Calculated properties

HSE06@PBE gives BaSrHf2O6 in P4/mmm (-3% biaxial strain in the (001) plane) a computed smallest direct gap of 5.610 eV.